One impact of a neutral 15 eV He atom on bare W(100) (incident along the normal, on a line that passes 1.86 Å from W at the top and 1.99 Å from W at the top, slab at 0 K, depths below the host's highest atom, negative above it) was studied in r²SCAN molecular dynamics (remark: one trajectory, not a mean), where its kinetic energy of the projectile (at 17.4 fs) equals 6.37 eV, its kinetic energy of the projectile (at 20.8 fs) equals 6.10 eV, its kinetic energy of the projectile (at 22.8 fs) equals 0.26 eV, its kinetic energy of the projectile (at 30.5 fs) equals 3.89 eV, its kinetic energy of the projectile (at 41.7 fs) equals 9.17 eV and its kinetic energy of the projectile (at 50.5 fs) equals 10.99 eV. Within r²SCAN molecular dynamics, one impact of a neutral 35 eV Ar atom on Si(100)-(2×1), with one Cl on each dimer atom (incident along the normal, aimed at a point 0.1 Å from the highest Si atom, on a line that passes 0.75 Å from Cl 1.9 Å above the top and 0.10 Å from Si at the top, slab at 0 K, depths below the host's highest atom, negative above it) (remark: one trajectory, not a mean) is found to have a kinetic energy of the projectile (at 31.4 fs) of 9.83 eV, a kinetic energy of the projectile (at 41.3 fs) of 6.41 eV, a kinetic energy of the projectile (at 83.2 fs) of 1.11 eV, a kinetic energy of the projectile (at 155.2 fs) of 0.35 eV, a kinetic energy of the projectile (at 215.2 fs) of 1.13 eV and a kinetic energy of the projectile (at 269 fs) of 1.33 eV.